Simulation summary

Within hybrid DFT (HSE06), a Si atom (bonded to 1 H at 1.66 Å and 3 Si at 2.36 to 2.49 Å; bonded to the added H; 0.7 Å into the Si from the interface) at interstitial H (charge +1; 0.3 Å into the Si from the interface) in a stack of SiO2 on Si(001) (model 2) (remark: one small model of the interface) is found to have an IAO partial charge on Si in the ground state of 0.13 e.